{"compound": "tetragonal TaNi3Ga2", "space_group": "P4/mmm", "method": "r2SCAN-L", "remark": "doubtful: it includes the strain energy of another functional's geometry", "formation energy [eV/atom]": -0.30}
{"compound": "monoclinic HfTiN", "space_group": "P2/m", "method": "SevenNet-l3i5 (machine-learned potential)", "formation energy [eV/atom]": -1.23}
{"compound": "Ti2CuZn3", "space_group": "R-3m", "method": "r²SCAN", "formation energy [eV/atom]": -0.26}
{"compound": "La4Zn2Al", "space_group": "R-3m", "method": "r²SCAN", "formation energy [eV/atom]": -0.24}
{"compound": "monoclinic ZrTiTe4", "space_group": "C2/m", "method": "rev-vdW-DF2", "formation energy [eV/atom]": -0.79}
{"compound": "orthorhombic CaCu2O3", "space_group": "Pmmn", "method": "r²SCAN", "formation energy [eV/atom]": -1.54}
{"compound": "trigonal ZrNiAuAl", "space_group": "P-3m1", "method": "LDA", "remark": "doubtful: it includes the strain energy of another functional's geometry", "formation energy [eV/atom]": -0.66}
{"compound": "tetragonal Zr4Ag", "space_group": "I4/mmm", "method": "r2SCAN+D3(BJ)", "formation energy [eV/atom]": -0.04}
{"compound": "InSe", "space_group": "Pnnm", "method": "r²SCAN", "formation energy [eV/atom]": -0.64, "observed": "InSe (phase not stated): formation enthalpy = -28.2 kcal/mol, or -0.611 eV/atom (298 K, combustion calorimetry)"}
{"compound": "Hf3Nb3Si2", "space_group": "R32", "system": "1 + 1 superlattice", "method": "MACE-MPA-0 (machine-learned potential)", "formation energy [eV/atom]": -0.36}
{"compound": "tetragonal MnFeNi4GaSi", "space_group": "P4/mmm", "system": "(1+1) SL", "method": "mBEEF", "remark": "doubtful: it includes the strain energy of another functional's geometry", "formation energy [eV/atom]": -0.38}
{"compound": "monoclinic BaNiPdGa", "space_group": "P2/m", "system": "(1+1) SL", "method": "SevenNet-0 (machine-learned potential)", "formation energy [eV/atom]": -0.50}
{"compound": "CsCl-type RhIn", "method": "r²SCAN", "formation energy [eV/atom]": -0.50}
{"compound": "Ag2BrI", "system": "two-dimensional (2D) nanosheet", "method": "SCAN", "remark": "doubtful: it includes the strain energy of another functional's geometry", "formation energy [eV/atom]": -0.40}
{"compound": "Ca2CdZnS4", "space_group": "Pmm2", "method": "PBEsol", "formation energy [eV/atom]": -1.24}
{"compound": "Ca2CdZnSe2S2", "space_group": "Pmm2", "system": "1 + 1 superlattice", "method": "SOGGA", "formation energy [eV/atom]": -1.11}
{"compound": "orthorhombic ZrSnGe2O8", "space_group": "Cmmm", "system": "(2+2) SL", "method": "r²SCAN", "formation energy [eV/atom]": -2.26}
{"compound": "ScSeF", "space_group": "P4/nmm", "method": "LDA", "remark": "doubtful: it includes the strain energy of another functional's geometry", "formation energy [eV/atom]": -2.87}
{"compound": "hexagonal ZrPt2Ga", "space_group": "P6_3/mmc", "method": "WC", "remark": "doubtful: it includes the strain energy of another functional's geometry", "formation energy [eV/atom]": -1.02}
{"compound": "monoclinic PdCuTe4", "space_group": "P2/m", "method": "rSCAN", "remark": "doubtful: it includes the strain energy of another functional's geometry", "formation energy [eV/atom]": -0.16}
{"compound": "orthorhombic Ca2Pd2In", "space_group": "Immm", "method": "SOGGA11", "remark": "doubtful: it includes the strain energy of another functional's geometry", "formation energy [eV/atom]": -0.66}
{"compound": "hexagonal TaMoC2", "space_group": "P-6m2", "system": "(4+4) SL", "method": "PBEsol", "formation energy [eV/atom]": -0.22}
{"compound": "hexagonal SrHgBi", "space_group": "P6_3mc", "method": "r²SCAN", "remark": "doubtful", "formation energy [eV/atom]": -0.61}
{"compound": "rhombohedral PtZnO2", "space_group": "R-3m", "method": "MACE-MPA-0 (machine-learned potential)", "formation energy [eV/atom]": -0.94}